First-principles data

[transition-state theory on ωB97M-V//r²SCAN+rVV10] amorphous SiO2 with 4.1 OH per nm², reaction O-[C3H9Si]* + LaCp3 → O-La(C5H5)2* + [C3H9Si]C5H5 (LaCp3 = tris(cyclopentadienyl)lanthanum) at a full inhibitor layer of (dimethylamino)trimethylsilane (bound by SiMe3(NMe2) + H* → SiC3H9* + C2H7N; 2.8 per nm²), less one molecule per cell,, 1.45 nm² cell, gas at 10 Pa (remark: not checked against measurements; one patch of a glass that a learned potential made; the slab has a lower form; with estimated vibrations): log10 of the net rate per site in s⁻¹, ignoring competing reactions (150 °C) = -26.0, log10 of the net rate per site in s⁻¹, ignoring competing reactions (250 °C) = -21.3, log10 of the net rate per site in s⁻¹, ignoring competing reactions (350 °C) = -18.2
[transition-state theory on rev-vdW-DF2//r²SCAN+rVV10] θ-TaN(0001) with a complete NH layer occupying the sites of the next N layer, reaction N-H* + Hf(NMe2)4 → N-Hf(NMe2)3* + HNMe2 (Hf(NMe2)4 = tetrakis(dimethylamido)hafnium), at a gas pressure of 10 Pa, in a 0.89 nm² simulation cell (remark: this method missed its lab check on sticking probabilities; a structure isn't fully relaxed; crowded by its periodic images; its electronic state is in doubt): log10 of the net rate per site in s⁻¹, ignoring competing reactions (150 °C) = -8.6, log10 of the net rate per site in s⁻¹, ignoring competing reactions (250 °C) = -8.4, log10 of the net rate per site in s⁻¹, ignoring competing reactions (350 °C) = -8.2, log10 of the net rate per site in s⁻¹, ignoring competing reactions (450 °C) = -8.0
[transition-state theory on rev-vdW-DF2//r²SCAN+rVV10] bare Cu(110), reaction HfCl4 → HfCl3* + Cl* at a full inhibitor layer of aniline (bound by aniline → C6H6N* + ½ H2; 3.7 per nm²), 1.08 nm² cell, gas at 10 Pa (remark: not checked against measurements; from a constrained structure, not a true saddle; the inhibitors move aside, over an unknown barrier; the product can fall back, so it assumes a further step that takes 1 s; with estimated vibrations): log10 of the net rate per site in s⁻¹, ignoring competing reactions (150 °C) = -9.1, log10 of the net rate per site in s⁻¹, ignoring competing reactions (250 °C) = -9.7, log10 of the net rate per site in s⁻¹, ignoring competing reactions (350 °C) = -10.1
[transition-state theory on optB88-vdW//r²SCAN+rVV10] amorphous Al₂O₃ with 7.2 OH/nm², reaction O-[C8H11O2Si]* + MoO2Cl2 → O-MoOCl2(O[C8H11O2Si])* at a full inhibitor layer of trimethoxy(phenyl)silane (bound by SiPh(OMe)3 + H* → SiC8H11O2* + CH4O; 1.8 per nm²), at a gas pressure of 10 Pa, in a 1.11 nm² simulation cell (remark: not checked against measurements; a higher saddle may lie on the way; an unconfirmed saddle; one patch of a glass that a learned potential made; the product can fall back, so it assumes a further step that takes 1 s; the slab has a lower form; with estimated vibrations): log10 of the net rate per site in s⁻¹, ignoring competing reactions (250 °C) = -4.1, log10 of the net rate per site in s⁻¹, ignoring competing reactions (400 °C) = -6.4, log10 of the net rate per site in s⁻¹, ignoring competing reactions (550 °C) = -7.9
[transition-state theory on optB88-vdW//r²SCAN+rVV10] W(110) (clean surface), reaction Si(OH)(OtBu)3 → Si(OH)(OtBu)2* + OtBu* (Si(OH)(OtBu)3 = tris(tert-butoxy)(hydroxy)silane) at a full inhibitor layer of butanethiol (bound by BuSH → C4H9S* + ½ H2; 6.1 per nm²), at a gas pressure of 10 Pa, in a 1.48 nm² simulation cell (remark: not checked against measurements; a surface atom is drawn up, over an unknown barrier; from a constrained structure, not a true saddle; the final products' energy is unknown; with estimated vibrations): log10 of the net rate per site in s⁻¹, ignoring competing reactions (150 °C) = -148.3, log10 of the net rate per site in s⁻¹, ignoring competing reactions (250 °C) = -120.8, log10 of the net rate per site in s⁻¹, ignoring competing reactions (350 °C) = -102.1
[transition-state theory on rev-vdW-DF2//r²SCAN+rVV10] bare TiN(100) slab, reaction Ru(cymene)(chd) → Ru(chd)* + cymene* (Ru(cymene)(chd) = (1,3-cyclohexadiene)(p-cymene)ruthenium) at a full inhibitor layer of bis(dimethylamino)dimethylsilane (bound by SiMe2(NMe2)2 → SiC4H12N* + C2H6N*; 1.1 per nm²), at a gas pressure of 10 Pa, in a 1.78 nm² simulation cell (remark: not checked against measurements; from a constrained structure, not a true saddle; its electronic state is in doubt; the final products' energy is unknown; with estimated vibrations): log10 of the net rate per site in s⁻¹, ignoring competing reactions (150 °C) = -57.3, log10 of the net rate per site in s⁻¹, ignoring competing reactions (250 °C) = -46.8, log10 of the net rate per site in s⁻¹, ignoring competing reactions (350 °C) = -39.7
[transition-state theory on optB88-vdW//r²SCAN+rVV10] bare C54-TiSi2(001), reaction C5H13O2Si* → C3H7* + C2H6O2Si* at a full inhibitor layer of trimethoxy(propyl)silane (bound by Si(nPr)(OMe)3 → SiC5H13O2* + CH3O*; 1.3 per nm²), 1.57 nm² cell (remark: r2SCAN+rVV10 missed its lab check on layers' densities and losses; other bonds change too; the product can fall back, so it assumes a further step that takes 1 s; the products may lie far above their lowest places; the slab has a lower form; with estimated vibrations): log10 of the net rate per site in s⁻¹, ignoring competing reactions (150 °C) = -9.8
[transition-state theory on rev-vdW-DF2//r²SCAN+rVV10] Ru(0001) (clean surface), reaction Ni(dmap)2 → C10H23N2NiO2* + H* (by C-H scission; Ni(dmap)2 = bis(1-dimethylamino-2-propoxo)nickel), at a gas pressure of 10 Pa, in a 1.57 nm² simulation cell (remark: this method missed its lab check on sticking probabilities; its electronic state is in doubt; the adsorbed molecule has a nearly broken bond; with estimated vibrations): log10 of the net rate per site in s⁻¹, ignoring competing reactions (150 °C) = 4.2, log10 of the net rate per site in s⁻¹, ignoring competing reactions (250 °C) = 4.2, log10 of the net rate per site in s⁻¹, ignoring competing reactions (350 °C) = 4.1, log10 of the net rate per site in s⁻¹, ignoring competing reactions (450 °C) = 4.1
[transition-state theory on rev-vdW-DF2//r²SCAN+rVV10] Mo(110) (clean surface), reaction Ru(cymene)(chd) → Ru(cymene)* + chd* (Ru(cymene)(chd) = (1,3-cyclohexadiene)(p-cymene)ruthenium), at a gas pressure of 10 Pa, in a 1.12 nm² simulation cell (remark: this method missed its lab check on sticking probabilities; a higher saddle may lie on the way; crowded by its periodic images; the adsorbed molecule has a nearly broken bond; the product can fall back, so it assumes a further step that takes 1 s; with estimated vibrations): log10 of the net rate per site in s⁻¹, ignoring competing reactions (150 °C) = -9.8, log10 of the net rate per site in s⁻¹, ignoring competing reactions (250 °C) = -6.5, log10 of the net rate per site in s⁻¹, ignoring competing reactions (350 °C) = -5.4, log10 of the net rate per site in s⁻¹, ignoring competing reactions (450 °C) = -4.7
[transition-state theory on r²SCAN+rVV10] monoclinic HfO₂(-111) hydroxylated to 2.3 OH/nm² at terminal sites and 2.3 OH/nm² at bridging sites, reaction O-H* + HfCp(NMe2)3 → O-Hf(C5H5)(NMe2)2* + HNMe2 (HfCp(NMe2)3 = (cyclopentadienyl)tris(dimethylamido)hafnium), at a gas pressure of 10 Pa, in a 1.31 nm² simulation cell (remark: this method missed its lab check on sticking probabilities; a lower path may exist): log10 of the net rate per site in s⁻¹, ignoring competing reactions (150 °C) = 4.1, log10 of the net rate per site in s⁻¹, ignoring competing reactions (250 °C) = 4.1, log10 of the net rate per site in s⁻¹, ignoring competing reactions (350 °C) = 4.0, log10 of the net rate per site in s⁻¹, ignoring competing reactions (450 °C) = 3.9
[transition-state theory on HSE06-D3(BJ)//r²SCAN+rVV10] Si(110), with one H on each top Si atom, reaction Si-H* + RuCp2 → Si-Ru(C5H5)* + CpH (RuCp2 = bis(cyclopentadienyl)ruthenium), 1.25 nm² cell, gas at 10 Pa (remark: r2SCAN+rVV10 missed its lab check on sticking probabilities; other bonds change too): log10 of the net rate per site in s⁻¹, ignoring competing reactions (150 °C) = -23.0, log10 of the net rate per site in s⁻¹, ignoring competing reactions (250 °C) = -18.4, log10 of the net rate per site in s⁻¹, ignoring competing reactions (350 °C) = -15.3, log10 of the net rate per site in s⁻¹, ignoring competing reactions (450 °C) = -13.0
[transition-state theory on optB88-vdW//r²SCAN+rVV10] model native oxide of W: a-WO₃, 4.1 OH nm⁻², reaction C5H13O3Si* + H2O → C5H14O3Si + OH* at a full inhibitor layer of trimethoxy(propyl)silane (bound by Si(nPr)(OMe)3 + H* → SiC5H13O2* + CH4O; 2.0 per nm²), at a gas pressure of 10 Pa, in a 1.46 nm² simulation cell (remark: r2SCAN+rVV10 missed its lab check on layers' densities and losses; a higher saddle may lie on the way; one patch of a glass that a learned potential made; with estimated vibrations): log10 of the net rate per site in s⁻¹, ignoring competing reactions (150 °C) = -12.4, log10 of the net rate per site in s⁻¹, ignoring competing reactions (250 °C) = -10.0, log10 of the net rate per site in s⁻¹, ignoring competing reactions (350 °C) = -8.3, log10 of the net rate per site in s⁻¹, ignoring competing reactions (450 °C) = -7.1